{"compound": "SiO2 on (111)-oriented Si", "system": "O atom (bonded to 2 Si at 1.60 to 1.75 Å with an angle of 116°; 2.3 Å from the defect's centre; 1.0 Å into the amorphous SiO2 from the interface) at interstitial H (charge -1; 0.6 Å into the amorphous SiO2 from the interface) in a stack", "method": "r2SCAN ΔSCF on HSE06 geometries", "remark": "atoms' shifts narrowly missed their lab check; one small model of the interface", "core-level O 1s binding-energy shift (relative to the same atom without the defect) [eV]": -1.51}
{"compound": "amorphous InGaZnO4 with a low mass density of 4.75 g cm⁻³", "system": "Ga atom (bonded to 4 O; 2.78 Å from the defect) at interstitial H (charge -1; as H on metal; nearest metals In at 1.8 Å, Ga at 2.8 Å, In at 3.1 Å, In at 3.1 Å and Zn at 3.2 Å)", "method": "r²SCAN", "remark": "not checked against measurements; a learned potential made the glass; usually not the lowest form at this charge; without the cell's charged background, about 0.2 eV higher per unit of positive charge; with the core hole its sign may differ", "initial-state Ga 1s binding-energy shift (relative to its element's mean in the defect-free film) [eV]": -0.65, "initial-state Ga 1s binding-energy shift (relative to the same atom without the defect) [eV]": -0.53}
{"compound": "amorphous In-Ga oxide (In:Ga = 1:2)", "system": "Ga atom (bonded to 4 O at 1.81 to 1.93 Å), defect-free, quenched sample 2", "method": "r2SCAN with semicore states", "remark": "such values missed their lab check; a learned potential made the glass", "quadrupole coupling C_Q of ⁷¹Ga [MHz]": -24.5}
{"compound": "Hf2CuSi4", "space_group": "Cmcm", "system": "r2SCAN-relaxed structure, c < a < b", "method": "LAK + Boltzmann transport with a constant mean free path", "remark": "the same calculation in r2SCAN missed its lab check; a component's sign depends on the scattering that is assumed; so anisotropic that a polycrystal's value can lie far from the mean", "ordinary weak-field Hall coefficient at 295 K (negative if electron-like) (field along a) [×10⁻¹⁰ m³/C]": 10.1, "ordinary weak-field Hall coefficient at 295 K (negative if electron-like) (field along b) [×10⁻¹⁰ m³/C]": 0.132, "ordinary weak-field Hall coefficient at 295 K (negative if electron-like) (field along c) [×10⁻¹⁰ m³/C]": 8.42, "ordinary weak-field Hall coefficient at 295 K (negative if electron-like) (averaged over directions) [×10⁻¹⁰ m³/C]": 6.23}
{"compound": "clean Si(001)-2x1", "system": "reaction SiCl4(g) → SiCl3* + Cl* (dissociative adsorption; the two halves go to the two atoms of one dimer) at whichever two nearby dimer atoms give the lowest path (bare Si and bare Si), 2.36 nm² surface cell", "method": "transition-state theory on rev-vdW-DF2//r2SCAN+rVV10", "remark": "r2SCAN+rVV10 missed its lab check on barriers", "log10 of the rate constant of crossing the barrier in s⁻¹ (from the adsorbed state, 800 °C)": 10.6, "log10 of the rate constant of crossing the barrier in s⁻¹ (from the adsorbed state, 1000 °C)": 10.8}
{"compound": "amorphous SiO2 with 4.1 OH per nm²", "system": "PH3 adsorbed, 1.45 nm² cell, gas at 10 Pa", "method": "transition-state theory on HSE06-D3(BJ)//r2SCAN+rVV10", "remark": "not checked against measurements; one patch of a glass that a learned potential made; the slab has a lower form", "log10 of the equilibrium fractional coverage by the intact molecule, ignoring reactions (250 °C)": -5.9}
{"compound": "the reaction SiHCl2* → SiCl2* + H* on Ru(0001)", "method": "optB88-vdW//rev-vdW-DF2", "remark": "not checked against measurements", "reaction energy (each species adsorbed separately) [eV]": -0.14}
{"compound": "wurtzite-type AlN with calcium substituted on 8.33% and silicon on 8.33% of the cation sites", "system": "(0001) film, εxx = εyy = +2%, single SQS cell (Al40Ca4Si4N48)", "method": "DFT-LDA", "remark": "not checked against measurements", "longitudinal sound speed along c at open circuit [km/s]": 9.89}